Task: estimate the HISS result for Si_i point defect near the SiO2-on-Si3N4 interface (6.6 Å into amorphous Si3N4 from interface 2, bonded to 4 N at charge +4 and to 1 H + 2 N + 1 Si at charge -2) (remark: one site in one model; a metastable level in HSE06; the glass itself may hold the carrier; its rebonding leaves an atom further out short of a bond; the defect moves or rebonds away from this site; not converged with the cell's size; the same calculation in HSE06 missed its lab check).
Answer: (+3/+2) charge transition level above the a-Si3N4 VBM 0.85 eV

Q: What does DFT-HSE06 give for an N vacancy near the interface of Si3N4 on the polar faces of GaN (6.0 Å into the GaN from interface 2, the N face, (000-1), of GaN against Si3N4, at a site bonded to 4 Ga) (remark: one site in one model; a metastable level; this method missed its lab check)?
A: The (+2/+1) charge transition level above the a-Si3N4 VBM is 0.16 eV and the E_CBM(a-Si3N4) − ε(+2/+1) is 4.28 eV.